Simulation summary

Calculations on a Pb atom occupying a Ga lattice site in tetragonal LaYPd5Ga2 [P4/mmm] (1 in 8) with optB88-vdW yield a density of states within about 0.4 eV of the Fermi level of 0.494 states/eV per atom.
With DFT-HSE06, we obtain for an Ag atom occupying a Cd lattice site in monoclinic H2CdO2 [Cm] (1 in 6) a computed gap between filled and empty levels of 2.183 eV, a net spin moment of the cell of 1 μB and a largest spin moment on one atom of 0.539 μB.
Calculations on a Ta atom occupying a Hf lattice site in cubic Hf4Co7Ge6 [Im-3m] (1 in 8) with PET-MAD-S 1.6 (machine-learned potential) yield a substitution energy of 1.27 eV.
With DFT-HSE06, we obtain for monoclinic CuAgZnSiSe2Te2 [C2] a volume of 25.6 Å³/atom.
Calculations on a neutral Sb-on-As antisite defect (site 2 of 3) in orthorhombic Ga6As5Sb [Pmm2] (24-atom cell, from the pure elements) with DFT-r2SCAN yield a defect formation energy of 0.68 eV.
With DFT-r2SCAN, we obtain for Au substituting for Zn in V2Ir3Zn [P4/mmm] (1 in 4) a density of states within about 0.4 eV of the Fermi level of 0.845 states/eV per atom.
With DFT-HSE06, we obtain for the (11-20) face of trigonal ordered Hf1.5Zr0.5CSn [P3m1] (8.3 Å film) (remark: doubtful: it includes the strain energy of another functional's geometry) a surface energy of 2.15 J/m2.
Calculations on the (010) face of orthorhombic Sr2GdO4 [Pbam] (15.1 Å film) with DFT-HSE06 yield a net moment of 0.86 μB/atom.
Calculations on a neutral missing Pd atom (site 2 of 7) in orthorhombic PtPd14Bi [Amm2] (32-atom cell) with DFT-PBEsol yield a density of states within about 0.4 eV of the Fermi level of 1.429 states/eV per atom.
With DFT-PBEsol, we obtain for a film with its surfaces parallel to the (010) planes of NiCu2Al2 (about 7 Å thick ({001} on the underlying tetragonal axes), with In for the outermost Al) (remark: doubtful) a density of states within about 0.2 eV of the Fermi level of 0.424 states/eV per atom.
Calculations on CrNiN2 [I-42d] with DFT-r2SCAN (remark: doubtful) yield a density of states within about 0.2 eV of the Fermi level of 0.276 states/eV per atom and a largest spin moment on one atom of 1.620 μB.
Calculations on a neutral Al-on-Nb antisite (next to 4 Nb and 12 V) in Nb3V8Al [P3m1] (36-atom cell) with DFT-PBEsol yield a density of states within about 0.4 eV of the Fermi level of 1.170 states/eV per atom.
Calculations on monoclinic Sb2OSSe [C2/m] with DFT (LDA) yield a hole mass (harmonic mean over directions) of 0.761 m_e.
Calculations on the neutral H interstitial in trigonal TlGeSbBr6 [P312] (27-atom cell) with DFT-r2SCAN yield a net spin moment of the cell of 1 μB and a largest spin moment on one atom of 0.874 μB.
With DFT-HSE06, we obtain for the (100) surface of Sc3AuO6 [P-1] (9.6 Å film) a computed smallest direct gap of 3.816 eV.
With rVV10, we obtain for trigonal ordered In1.5Ga10.5Te5BrS6 [P31m] (middle pair) a lattice constant a of 6.802 Å, a lattice constant c of 33.11 Å and a shortest distance between the two Br atoms of 4.579 Å.
With PET-OMAD-S (machine-learned potential), we obtain for Pb substituting for In (site 2 of 5) in In5AlAs4Sb2 [P3m1] (1 in 15) a substitution energy of 1.04 eV.
Calculations on a 2D sheet of monoclinic WSeTe [C2/m] (4 layers) with rVV10 yield a work function of 4.75 eV.
Calculations on the (11-20) face of monoclinic PtPd2Au [C2/m] (8.3 Å film) with vdW-DF2 yield a work function of 5.15 eV.
Calculations on triclinic Ta4AgAu [P1] with DFT-HSE06 yield a density of states within about 0.4 eV of the Fermi level of 0.627 states/eV per atom.
Calculations on tetragonal Ag2Al [P4/nmm] with r²SCAN+SOC (remark: doubtful) yield a density of states within about 0.2 eV of the Fermi level of 0.291 states/eV per atom.
With DFT-PBEsol, we obtain for the (101) face of tetragonal MgTi [P4/nmm] (10.9 Å film) a density of states within about 0.2 eV of the Fermi level of 0.817 states/eV per atom.
With rev-vdW-DF2, we obtain for a neutral missing Ba atom (5-fold site) in rhombohedral Ba4Ag2Ga [R-3m] (28-atom cell, from the pure elements) (remark: doubtful: it includes the strain energy of another functional's geometry) a defect formation energy of 1.39 eV.
Calculations on an Al atom occupying a Si lattice site in tetragonal LaScRhSi2 [I-4m2] (1 in 10) with DFT-HSE06 yield a substitution energy of 0.95 eV.